First-principles data

| formula | symmetry | system | measured | theory | remark | result |
|---|---|---|---|---|---|---|
| O1 Zn1 | - | Ag_Zn–H_i complex, ground-state configuration in each charge state | - | DD-r2SCAN | not checked against measurements | ε(+/0) − Ev 0.96 eV; pressure coefficient of the (+1/0) transition level relative to the valence band maximum 0 meV/GPa; ∂(E_CBM − ε(+1/0))/∂P 16 meV/GPa |
| tetragonal Al1 In1 P2 | P-4m2, No. 115 | N_i | - | G0W0@r2SCAN + r2SCAN relaxation energies | a lower state may be missing; not converged with the cell's size; not checked against measurements | acceptor ionization energy (0/-) 1.15 eV |
| As1 Ga1 | - | As_Ga–C_As complex, ground-state configuration in each charge state | - | DD-r2SCAN | - | acceptor ionization energy (0/-) 1.00 eV; pressure coefficient of the (0/-1) transition level relative to the valence band maximum 26 meV/GPa; ∂(E_CBM − ε(0/-1))/∂P 88 meV/GPa |
| 4H-SiC | P63mc | Ti on Si's site next to interstitial O, in its lowest form at each charge | - | r²SCAN | not checked against measurements | ε(0/2-) − Ev 2.09 eV; pressure coefficient of the (0/-2) transition level relative to the valence band maximum 0 meV/GPa; ∂(E_CBM − ε(0/-2))/∂P 3 meV/GPa |
| β-Si3N4 | - | B_Si–C_N complex, N site, CN = 3 (Si), d_avg = 1.73 Å, M = 0 μB (q = +2), 1 μB (q = +1) | - | r²SCAN | one charge would lose its carrier to a band; this method missed its lab check | ε(2+/+) − Ev -0.53 eV; Ec − ε(2+/+) 5.52 eV |
| corundum (Al2O3) | - | Ga_Al–Si_Al complex, ground-state configuration in each charge state | - | r²SCAN | its two charges lie on unlike sites or axes; not checked against measurements | ε(+/-) − Ev 6.19 eV; pressure coefficient of the (+1/-1) transition level relative to the valence band maximum 34 meV/GPa; ∂(E_CBM − ε(+1/-1))/∂P 15 meV/GPa |
| Ga1 P1 | - | Ga_P, M_tot = 3 μ_B at q = +1, M_tot = 2 μ_B at q = 0 | - | r²SCAN | the spin is unsure; this method missed its lab check | ε(+/0) − Ev 0.19 eV; donor ionization energy (+/0) 1.66 eV |
| Co atom inserted into amorphous Si4O5N2 | - | ensemble mean over amorphous models, lowest-energy site in each | - | DD-PBE0 on r2SCAN geometries | not checked against measurements; a learned potential made the glass; charge or spin leaves the guest in some cells; an electronic state is unsure; inside a band | ε(3+/2+) − Ev -0.34 eV |
| monoclinic As2 Se3 | C2/m, No. 12 | Si_i | - | r2SCAN+rVV10 with HSE06 band edges | a lower state may be missing; this method missed its lab check | ε(2+/0) − Ev 0.69 eV; Ec − ε(2+/0) 0.37 eV |
| Mg3CdTe4 | P-43m | Pt on Cd's site, an ordered alloy | - | r2SCAN+rVV10 with HSE06 band edges | spin-orbit coupling matters here, and is left out; less sure for a partly filled d or f shell; the host's gap may be too narrow | ε(+/0) − Ev 0.71 eV; donor ionization energy (+/0) 2.04 eV; acceptor ionization energy (0/-) 1.67 eV; Ec − ε(0/-) 1.08 eV; ε(-/2-) − Ev 2.35 eV; Ec − ε(-/2-) 0.40 eV |
| Al1 Sb1 | - | Se_Sb | Al1 Sb1 (F-43m): defect level below the conduction band 0.16 eV (for Se, donor), defect level below the conduction band 0.147 eV (for Se, donor) | HSE | spin-orbit coupling matters here, and is left out; this method missed its lab check | ε(+/0) − Ev 1.56 eV; donor ionization energy (+/0) 0.20 eV |
| tetragonal SrTiO3 | I4/mcm, No. 140 | Re_Ti, M_tot = 2 μ_B at q = +1, M_tot = 3 μ_B at q = 0 | - | r²SCAN | depends on the cell's size; may include a distortion of the host itself; this method missed its lab check | ε(+/0) − Ev 1.85 eV; donor ionization energy (+/0) 0.45 eV |